First-principles data

According to r2SCAN meta-GGA, MnAlF<sub>7</sub> (space group Imma, orthorhombic) has a largest atomic moment of 2.32 μB, a magnetisation of 0.00 T and a lead of parallel spins over the best other order of -1 meV per magnetic atom.
At the r2SCAN+rVV10 level, SiB2CS2 (space group P3m1) shows a bulk modulus of 74 GPa.